First-principles data

Calculations on SnGe3Se4 [Pm-3m, no. 221] with MACE-MPA-0 (machine-learned potential) yield a volume of 23.9 Å³ per atom.